Q: What does DFT-PBE give for a (110) slab of cubic zirconium nitride (9.8 Å film)?
A: The N(E) within ~0.2 eV of E<sub>F</sub> is 0.374 states/eV per atom.